DFT results

r2SCAN+rVV10 run on CdSb4Te7 (P-3m1), (0001) surface finished: surface energy per unit area = 0.17 J/m2
r2SCAN meta-GGA run on N6YZr5 (C2/m) finished: enthalpy of formation = -1.94 eV per atom
r2SCAN meta-GGA run on sodium lanthanum titanate (R3) finished: net magnetic moment μ = 0.00 μB/atom
r2SCAN+rVV10 run on Bi3SbTe6 (P21/m) finished: bulk modulus B0 = 26 GPa